Computed values

1. Hg2La (P6/mmm): rev-vdW-DF2 volumetric mass density 11.50 g cm⁻³, energy relative to the most stable decomposition products -16 meV/atom, total density of states (TDOS) at EF 0.74 per eV per atom
2. NaLaS2O8 (P-1): r2SCAN+rVV10 volumetric mass density 3.98 g cm⁻³, energy relative to the most stable decomposition products -42 meV/atom, cohesive energy per atom 5.17 eV per atom
3. ZnCa3O (R-3c): r2SCAN+rVV10 volumetric mass density 3.06 g cm⁻³, energy relative to the most stable decomposition products 52 meV/atom, cohesive energy per atom 3.59 eV per atom, total density of states (TDOS) at EF 0.53 per eV per atom
4. ZrAuZn2 (Cmcm): r2SCAN volumetric mass density 10.28 g cm⁻³, energy relative to the most stable decomposition products 4 meV/atom, cohesive energy per atom 3.44 eV per atom, total density of states (TDOS) at EF 0.42 per eV per atom
5. NiLaLi (Cmcm): r2SCAN volumetric mass density 5.07 g cm⁻³, energy relative to the most stable decomposition products 19 meV/atom, cohesive energy per atom 3.54 eV per atom, total density of states (TDOS) at EF 0.79 per eV per atom
6. Bi3Pt2Sb (P2_1): r2SCAN+rVV10 volumetric mass density 12.74 g cm⁻³, cohesive energy per atom 4.11 eV per atom, total density of states (TDOS) at EF 0.233 per eV per atom
7. HgCu2GeSeS3 (Cm): r2SCAN volumetric mass density 5.78 g cm⁻³, energy relative to the most stable decomposition products 24 meV/atom, cohesive energy per atom 3.30 eV per atom
8. ZrGeSb (P4/nmm): r2SCAN+rVV10 volumetric mass density 7.54 g cm⁻³, energy relative to the most stable decomposition products 2 meV/atom, cohesive energy per atom 4.96 eV per atom, total density of states (TDOS) at EF 0.31 per eV per atom
9. ZrTe4 (P2_1/m): optB86b-vdW volumetric mass density 6.08 g cm⁻³, energy relative to the most stable decomposition products 27 meV/atom
10. CdSr2Br6 (P2_1/c): r2SCAN+rVV10 volumetric mass density 4.69 g cm⁻³, energy relative to the most stable decomposition products 7 meV/atom, cohesive energy per atom 3.53 eV per atom
11. Ga4Ru3Ni (Im-3m): r2SCAN+rVV10 volumetric mass density 10.22 g cm⁻³, energy relative to the most stable decomposition products 13 meV/atom, cohesive energy per atom 5.03 eV per atom, total density of states (TDOS) at EF 0.47 per eV per atom
12. ZnBa3O4 (R-3c): r2SCAN+rVV10 volumetric mass density 6.12 g cm⁻³, energy relative to the most stable decomposition products 29 meV/atom, cohesive energy per atom 5.04 eV per atom
13. Ga2TeSe2 (I4_1md): r2SCAN+rVV10 volumetric mass density 4.99 g cm⁻³, energy relative to the most stable decomposition products -10 meV/atom, cohesive energy per atom 3.39 eV per atom
14. NaSbTe2 (R-3m): r2SCAN volumetric mass density 5.24 g cm⁻³, energy relative to the most stable decomposition products -27 meV/atom, cohesive energy per atom 2.58 eV per atom; vs experiment: NaSbTe2 (cubic, Fm-3m): density 5.24 g/cm³ (X-ray density, metastable, quenched)
15. V9Sc7O24 (P1): r2SCAN+U volumetric mass density 4.35 g cm⁻³, energy relative to the most stable decomposition products 13 meV/atom
16. Pd4LaTe2 (P4_2/mnm): r2SCAN volumetric mass density 9.59 g cm⁻³, energy relative to the most stable decomposition products -22 meV/atom, cohesive energy per atom 4.36 eV per atom, total density of states (TDOS) at EF 0.55 per eV per atom
17. Tl3VSe4 (I-43m): r2SCAN+rVV10 volumetric mass density 7.02 g cm⁻³, energy relative to the most stable decomposition products -52 meV/atom, cohesive energy per atom 3.47 eV per atom
18. SrCaZn2 (Pmc21): r2SCAN volumetric mass density 3.70 g cm⁻³, energy relative to the most stable decomposition products 20 meV/atom, cohesive energy per atom 1.92 eV per atom, total density of states (TDOS) at EF 0.71 per eV per atom
19. Ca5Sb2Te2 (Cmce): r2SCAN volumetric mass density 4.09 g cm⁻³, energy relative to the most stable decomposition products 29 meV/atom, cohesive energy per atom 3.74 eV per atom
20. Zr2Hf2O (P4/mmm): r2SCAN volumetric mass density 9.99 g cm⁻³, energy relative to the most stable decomposition products 55 meV/atom, cohesive energy per atom 6.57 eV per atom, total density of states (TDOS) at EF 0.67 per eV per atom
21. Pd2Zr (I4/mmm): r2SCAN volumetric mass density 9.80 g cm⁻³, energy relative to the most stable decomposition products 12 meV/atom, cohesive energy per atom 5.42 eV per atom, total density of states (TDOS) at EF 0.58 per eV per atom
22. MnZrSi (Pnma): r2SCAN volumetric mass density 5.94 g cm⁻³, energy relative to the most stable decomposition products -78 meV/atom, cohesive energy per atom 5.30 eV per atom, total density of states (TDOS) at EF 0.24 per eV per atom
23. IrTh3Se2 (Immm): r2SCAN volumetric mass density 10.69 g cm⁻³, energy relative to the most stable decomposition products 7 meV/atom, cohesive energy per atom 6.59 eV per atom, total density of states (TDOS) at EF 0.74 per eV per atom
24. stibnite (Sb2S3) (Pnma): r2SCAN+rVV10 volumetric mass density 4.31 g cm⁻³, energy relative to the most stable decomposition products 28 meV/atom, cohesive energy per atom 3.26 eV per atom; vs experiment: density 4.6 g/cm³ (black, 298 K), cohesive energy 3.12 eV per atom (heats of formation)
25. ZnCoMg (Imma): r2SCAN volumetric mass density 5.70 g cm⁻³, energy relative to the most stable decomposition products -2 meV/atom, cohesive energy per atom 2.72 eV per atom, total density of states (TDOS) at EF 0.36 per eV per atom
26. Sc4O (Cmce): r2SCAN+rVV10 volumetric mass density 3.39 g cm⁻³, energy relative to the most stable decomposition products 21 meV/atom, cohesive energy per atom 5.22 eV per atom, total density of states (TDOS) at EF 0.79 per eV per atom
27. TiV6Mo5 (Cmmm): r2SCAN volumetric mass density 8.00 g cm⁻³, energy relative to the most stable decomposition products 24 meV/atom, cohesive energy per atom 5.17 eV per atom, total density of states (TDOS) at EF 0.89 per eV per atom
28. AlY2Te (Cmcm): r2SCAN volumetric mass density 5.05 g cm⁻³, energy relative to the most stable decomposition products -19 meV/atom, cohesive energy per atom 4.59 eV per atom, total density of states (TDOS) at EF 0.61 per eV per atom
29. chalcopyrite InCuTe2: r2SCAN volumetric mass density 5.94 g cm⁻³, energy relative to the most stable decomposition products -31 meV/atom, cohesive energy per atom 3.07 eV per atom; vs experiment: density 6.1 g/cm³ (chalcopyrite), cohesive energy 2.78 eV per atom (mass spectrometry)
30. ScNi4P3 (Pnma): r2SCAN volumetric mass density 5.88 g cm⁻³, energy relative to the most stable decomposition products -3 meV/atom, cohesive energy per atom 4.95 eV per atom, total density of states (TDOS) at EF 0.52 per eV per atom
31. Hf4C3N (R-3m): r2SCAN volumetric mass density 12.91 g cm⁻³, energy relative to the most stable decomposition products 9 meV/atom, cohesive energy per atom 8.03 eV per atom, total density of states (TDOS) at EF 0.14 per eV per atom
32. Zr5Sn3 (P63/mcm): r2SCAN volumetric mass density 7.40 g cm⁻³, energy relative to the most stable decomposition products -29 meV/atom, cohesive energy per atom 5.41 eV per atom, total density of states (TDOS) at EF 0.49 per eV per atom